Simulation summary

Calculations on the (101̄0) Ti₈In₄CN₃ surface in P3̄m1 with DFT (r2SCAN) yield a surface energy γ of 1.60 J/m^2. Calculations on the (303̄1) Ti₆ZnSn surface in P6̄m2 with DFT-PBEsol yield a surface energy γ of 1.97 J/m^2. With DFT (r2SCAN), we obtain for the (101̄0) Zr₁₀In₃Sb₃ surface in P6̄2m a surface energy γ of 1.49 J/m^2. With r²SCAN+U+rVV10, we obtain for the (201) La₄PtO₈ surface in C2/m a surface energy γ of 0.96 J/m^2. With DFT (r2SCAN), we obtain for the (11̄0) HgTeO₃ surface in P1̄ a surface energy γ of 0.29 J/m^2. With DFT (r2SCAN), we obtain for the (010) Nb₄₈Si₁₅Sb surface in P1 a surface energy γ of 2.41 J/m^2. Calculations on the (100) Mn₃(PO₄)₂ surface in P2₁/c with r²SCAN+rVV10 yield a surface energy γ of 0.66 J/m^2. With DFT (r2SCAN), we obtain for the (100) LaZnGa₃ surface in I4mm a surface energy γ of 0.94 J/m^2. With r²SCAN+rVV10, we obtain for the (101) La₅Ge₂C₂ surface in Pnma a surface energy γ of 1.03 J/m^2. With DFT (r2SCAN), we obtain for the (112̄1) Li₃LaPd₂ surface in P6/mmm a surface energy γ of 0.77 J/m^2. With r²SCAN+rVV10, we obtain for the (112̄) CsAuTe₂Se surface in C2/c a surface energy γ of 0.30 J/m^2. Calculations on the (110) surface of Hg4Se3S in Pmn21 with r²SCAN+rVV10 (remark: perhaps lowered by a distortion) yield a surface energy γ of 0.27 J/m^2.